Si3Ge:Mg (P-4m2, [Mg] = 7.5×10²⁰ cm⁻³, 6.25% of Ge sites) (ordered alloy, periodic array of neutral dopants, at the undoped r2SCAN lattice, no spin-orbit coupling) was studied in LAK on r2SCAN geometries (remark: not checked against measurements; its carriers are neither clearly free nor bound), where its energy of the conduction valley at 0.33 along Γ→Z above the CBM, undoped host equals 0.156 eV and its doped-minus-undoped energy of the conduction valley at 0.33 of the way from Γ to Z relative to the conduction band edge equals -0.039 eV.
Within HSE06 on r2SCAN geometries, Si3Ge:Te (P-4m2, [Te] = 3.8×10²⁰ cm⁻³, 1.04% of Si sites) (ordered alloy, periodic array of neutral dopants, site beside 2 Si and 2 Ge, at the undoped r2SCAN lattice, site symmetry mm2, no spin-orbit coupling) (remark: not checked against measurements; another form is close in energy, and other methods may prefer it; its carriers are neither clearly free nor bound) is found to have an energy of the conduction valley at 0.33 along Γ→Z above the CBM, undoped host of 0.180 eV and a doped-minus-undoped energy of the conduction valley at 0.33 of the way from Γ to Z relative to the conduction band edge of -0.061 eV.
Within DFT (r2SCAN), Si3Ge:Sb (P-4m2, [Sb] = 1.9×10²⁰ cm⁻³, 0.521% of Si sites) (ordered alloy, periodic array of neutral dopants, site beside 2 Si and 2 Ge, at the undoped r2SCAN lattice, site symmetry mm2, no spin-orbit coupling) (remark: not checked against measurements; another form is close in energy, and other methods may prefer it) is found to have an energy of the conduction valley at 0.33 along Γ→Z above the CBM, undoped host of 0.189 eV and a doped-minus-undoped energy of the conduction valley at 0.33 of the way from Γ to Z relative to the conduction band edge of 0.001 eV.
Within LAK on r2SCAN geometries, Si3Ge:O (P-4m2, [O] = 7.5×10²⁰ cm⁻³, 6.25% of Ge sites) (ordered alloy, periodic array of neutral dopants, at the undoped r2SCAN lattice, site symmetry mm2, no spin-orbit coupling) (remark: not checked against measurements) is found to have an energy of the conduction valley at 0.33 along Γ→Z above the CBM, undoped host of 0.156 eV and a doped-minus-undoped energy of the conduction valley at 0.33 of the way from Γ to Z relative to the conduction band edge of -0.232 eV.